DFT results

| crystal | symmetry | system | theory | remark | result |
|---|---|---|---|---|---|
| single BN sheet on a polar monolayer Ga2Se3 substrate of the α-In2Se3 structure type | - | √7×√7 on √3×√3 cells, rotated by 11°, the polar layer strained to fit, the polar layer's dipole away from BN, which lies on its sixfold side | HSE06 on r2SCAN+rVV10 geometries | not checked against measurements | valence band maximum relative to the vacuum above (at 0.50 of the way from Γ to K in the supercell's folded zone) -6.545 eV; layer-projected weight of the valence band maximum (VBM) on layer 1 from the bottom 100 %; layer-projected weight of the valence band maximum (VBM) on layer 2 from the bottom 0.00 %; conduction band minimum at the supercell Γ point relative to the vacuum level above -4.745 eV; layer 1 contribution to the CBM (layers counted from the bottom) 100 %; layer 2 contribution to the CBM (layers counted from the bottom) 0.00 % |
| the Pt adatom on Si-terminated I4/mmm Pt2Si(110) | - | ideal cut, lowest-energy termination | r2SCAN | not checked against measurements | effective attempt frequency ν* (Vineyard) for migration across [-110] 4.3 THz; TS imaginary frequency, magnitude, across [-110] 0.9 THz |
| wurtzite AlN with Ca on 16.7% of the cation sites and Si on 16.7% of the cation sites | - | (0001) film at -2% biaxial strain, one quasi-random Al32Ca8Si8N48 cell | r2SCAN+rVV10 | - | V/N_cation 21.65 Å3; c/a ratio 1.651; mean wurtzite internal parameter u 0.3775; σ_in-plane, mean (+ tensile, − compressive) -8.0 GPa |
| gas-phase ion-pair formation e⁻ + nPrNH2 → NH2CH2CH2⁺ (rearranged) + CH3⁻ + e⁻ | - | parent molecule: propylamine | CCSD(T)//ωB97X-D3(BJ) | not checked against measurements | thermodynamic energy threshold E_thr at 0 K 8.98 eV |
| α-Al2O3(0001) (hydroxylated, bridging OH: 15.3 nm⁻²) | - | gain peak (mostly the O-H stretch of hydrogen-bonded OH bonded to two Al) in the infrared difference spectrum (after less before, reacting groups only, field normal to the surface, 20 cm-1 line width) of the step O-H* + SiMe3(NMe2) → O-SiMe3* + HNMe2, simulation cell of 1.4 nm² | r2SCAN+rVV10 | such values missed their lab check in r2SCAN+rVV10; the product may have lower forms | harmonic normal-mode frequency 3778 cm⁻¹ |
| Cl atom transfer from adsorbed SiClI2 to the Si-terminated CoSi2(111) surface, leaving SiI2* | - | - | rev-vdW-DF2 | - | Cl–Si distance in the transition state, breaking bond 2.80 Å; magnitude of the imaginary frequency at the transition state in the rigid-slab approximation 80 cm⁻¹; net atomic Bader charges summed over the adsorbate in the transition state -0.45 e; ZPE difference between transition state and initial state -0.01 eV |
| the gas-phase dissociation AlMe2(NiPr2)⁻ → AlMe(NiPr2)⁻ + CH3 | - | - | ωB97M-V//ωB97X-D3(BJ) | not checked against measurements; the ion is at best metastable | E_diss at 0 K 2.30 eV |
| periodic bulk crystal of AlF3 | R-3c | etch reaction AlF3(s) + 2 HI(g) → AlFI2(g) + 2 HF(g) | r2SCAN+rVV10 | - | total reaction energy per atom removed 4.07 eV |
| amorphous Ga-Zn-O with Ga:Zn = 1:1 | - | Ga atom (with a share of the trapped electrons; neighbours O at 1.87, 1.90 and 1.94 Å; nearest metal Ga at 2.38 Å; 2.24 Å from the defect) at interstitial H (charge -1; as a hydroxyl; nearest metals Ga at 2.2 Å, Ga at 2.4 Å, Zn at 2.4 Å, Zn at 2.6 Å and Zn at 2.7 Å) | r2SCAN ΔSCF | not checked against measurements; a learned potential made the glass; metals trap two of the electrons, and in HSE06 such forms are almost never as stable as charge +1; includes a lasting rearrangement of the glass; without the cell's charged background, about 0.2 eV higher per unit of positive charge | Ga 2p XPS binding energy shift vs. the mean over Ga atoms in the defect-free film -0.19 eV |
| α-PbO2-structured TiO2 with 1 Ba_Ti and 2 Ta_Ti substitutions in 16 formula units | - | lowest-energy config. found, stress σ = 0 | PBEsol | the same calculation in r2SCAN+rVV10 missed its lab check; the rutile cell is partly reconstructed; the rutile cell can't hold a distortion that may lower it; the α-PbO2-type cell is partly reconstructed; these methods wrongly put other TiO2 phases below rutile; the α-PbO2-type cell's phonons weren't tested | energy difference ΔE relative to the rutile structure -79.6 meV per formula unit |
| polar o-phase (Pca21) HfO2 (111) film with 4 layers of metal ions and vacuum on both sides | - | c as polar axis, F⁻ bound to the positive polar surface and F on O sites of the negative one, areal density 1 per 45 Å² each | r2SCAN+rVV10 | not checked against measurements | ECN of cation layer 1 from the P+ surface 5.8; ECN of cation layer 2 from the P+ surface 6.8; ECN of cation layer 3 from the P+ surface 6.8; ECN of cation layer 4 from the P+ surface 5.9 |
| wurtzite ZnO, 180° DW, (10-10) wall plane, V_O at the wall | - | zigzag IDB*, defect charge 0 e, 1 defect/101 Å² of domain wall | r2SCAN on r2SCAN+rVV10 geometries | not checked against measurements | defect–wall interaction energy, with attraction counted as positive 0.091 eV; absolute energy difference between the two domains 0.000 eV |